Simulation summary

With r2SCAN+rVV10, we obtain for Sr4SnTe5 (space group I4/mmm) a barycentre of the filled part of the Te 5p band referenced to the valence band edge Ev of -1.98 eV.
Calculations on Sr2U(SeH)Se4 (space group Cmc21) with r2SCAN+rVV10 yield a barycentre of the filled part of the Se 4p band referenced to the valence band edge Ev of -1.83 eV.
Calculations on Tl2CuNiCl6 (space group I4/mmm) with r2SCAN+U yield a barycentre of the filled part of the Ni 3d band referenced to the valence band edge Ev of -3.55 eV, a number of 3p electrons per chlorine atom in filled states of 5.5 and a barycentre of the filled part of the Cl 3p band referenced to the valence band edge Ev of -1.91 eV.
Calculations on Tl8S3I2 (space group C2/m) with r2SCAN+rVV10 yield a barycentre of the filled part of the I 5p band referenced to the valence band edge Ev of -2.33 eV.
Calculations on Ga5As2PS3 (space group Pmm2) with r2SCAN yield a barycentre of the filled part of the As 4p band referenced to the valence band edge Ev of -2.87 eV, a number of 3p electrons per phosphorus atom in filled states of 3.7, a barycentre of the filled part of the P 3p band referenced to the valence band edge Ev of -3.25 eV, a number of 3p electrons per sulfur atom in filled states of 4.6 and a barycentre of the filled part of the S 3p band referenced to the valence band edge Ev of -2.83 eV.
With r2SCAN+rVV10, we obtain for RbLaCdTe3 (space group Cmcm) a barycentre of the filled part of the Cd 4d band referenced to the valence band edge Ev of -8.29 eV, a number of 5s electrons per tellurium atom in filled states of 1.8, a barycentre of the filled part of the Te 5s band referenced to the valence band edge Ev of -10.06 eV, a number of 5p electrons per tellurium atom in filled states of 4.8 and a barycentre of the filled part of the Te 5p band referenced to the valence band edge Ev of -1.45 eV.
With r2SCAN, we obtain for CuZn2AlS4 (space group I-42m) a barycentre of the filled part of the S 3p band referenced to the valence band edge Ev of -3.71 eV.
Calculations on KNbH2Cl8 (space group P-1) with r2SCAN+rVV10 yield a barycentre of the filled part of the Cl 3p band referenced to the valence band edge Ev of -1.42 eV.
With r2SCAN+rVV10, we obtain for Rb6GeBr8 (space group R-3) a barycentre of the filled part of the Br 4p band referenced to the valence band edge Ev of -1.33 eV.
Calculations on Cs2RbYCl6 (space group Pmmn) with r2SCAN+rVV10 yield a barycentre of the filled part of the Cl 3p band referenced to the valence band edge Ev of -0.85 eV.
With r2SCAN+rVV10, we obtain for CeAgCl5 (space group C2/c) a barycentre of the filled part of the Cl 3p band referenced to the valence band edge Ev of -2.18 eV.
With r2SCAN+rVV10, we obtain for Rb3KTh2Te6 (space group C2/m) a barycentre of the filled part of the Th 5f band referenced to the valence band edge Ev of -0.96 eV, a number of 5s electrons per tellurium atom in filled states of 1.7, a barycentre of the filled part of the Te 5s band referenced to the valence band edge Ev of -9.79 eV, a number of 5p electrons per tellurium atom in filled states of 4.8 and a barycentre of the filled part of the Te 5p band referenced to the valence band edge Ev of -1.38 eV.
With r2SCAN+rVV10, we obtain for CsAg2YBr6 (space group R3) a barycentre of the filled part of the Br 4p band referenced to the valence band edge Ev of -2.50 eV.
Calculations on Cs2HgSiTe4 (space group I-42m) with r2SCAN+rVV10 yield a barycentre of the filled part of the Te 5s band referenced to the valence band edge Ev of -10.31 eV, a number of 5p electrons per tellurium atom in filled states of 4.7 and a barycentre of the filled part of the Te 5p band referenced to the valence band edge Ev of -1.56 eV.
With r2SCAN, we obtain for LaIrAs2 (space group R-3m) a barycentre of the filled part of the As 4s band referenced to the valence band edge Ev of -11.82 eV, a number of 4p electrons per arsenic atom in filled states of 3.5 and a barycentre of the filled part of the As 4p band referenced to the valence band edge Ev of -4.08 eV.
With r2SCAN+rVV10, we obtain for RbKNbBr6 (space group P-31c) a barycentre of the filled part of the Br 4p band referenced to the valence band edge Ev of -3.04 eV.